At the r2SCAN+rVV10 level, Ge,Ce co-doped antipolar orthorhombic Pbca ZrO<sub>2</sub> with 3.12% Ge and 3.12% Ce on the cation sites (0 GPa, Zr<sub>30</sub>GeCeO<sub>64</sub> quasirandom supercell, single configuration) shows an effective number of nearest neighbors of O of 3.4 and an average bond length l<sub>av</sub> of O of 2.141 Å.